Calculated properties

PET-OMat-S (machine-learned potential) predicts that triclinic NbMoCo5Pt (space group P1) has a bulk elastic modulus of 225 GPa.

rev-vdW-DF2 predicts that monoclinic InGa5Te3Se3 (space group Cm) has a cell volume per atom of 28.7 Å^3/atom.

r²SCAN gives a (11-20) film of In4NP3 (approx. thickness 10 Å, As instead of the outermost P) a VBM depth below vacuum of 5.25 eV.

HSE06 gives Ni3Sn (space group I4/mmm) a D(E) averaged from about 0.2 eV below to about 0.2 eV above EF of 0.353 states/eV per atom and an average Fermi velocity of 7.089 10⁵ m/s.